Calculated properties

La2YFe3Si6 (space group C2/m) / r2SCAN / mean distance from La to its 20 nearest neighbours: 3.458 Å / mean distance from Y to its 20 nearest neighbours: 3.451 Å